compound, space group, case, method, result
AgCuGa2Te3S, "Cm, No. 8", -1.5% (001) biaxial strain, DFT (r2SCAN), a-axis length 8.325 Å; b lattice parameter 8.150 Å; c-axis lattice parameter 7.376 Å; density 5.768 g/cm3; mean nearest-neighbour distance 2.434 Å; minimum first-shell distance around Cu 2.275 Å
NiAs-type TiS, -, -0.8% (10-10) biaxial strain, hybrid DFT (HSE06), lowest optical-branch frequency at the BZ center (negative for an imaginary mode) 261.0 cm^-1
In2Ga2S3Se, R3m, -1% biaxial strain in the (0001) plane, r²SCAN+D3(BJ), strain-induced change in total energy 1.778 meV per atom; ⟨σ_∥⟩ (tension positive) -1.171 GPa
VSnO4, "I41md, No. 109", -, DFT (r2SCAN), net spin moment 0.17 μB per atom
ordered CuSn0.5Si0.5S2, "I-42m, No. 121", -, HISS, computed E_gap 1.44 eV
zinc-blende GaSb, F-43m, +1.5% biaxial strain in the (110) plane, DFT (PBEsol), volume per atom 29.2 Å3/atom
YSc3O8, "Cm, No. 8", +0.8% (010) biaxial strain, DFT (r2SCAN), ε(0) 13.0
MgCdPt2In2, P-4m2, -, DFT-LDA, "near-Fermi-level density of states (DOS, window half-width ≈ 0.4 eV) 0.427 states/eV per atom"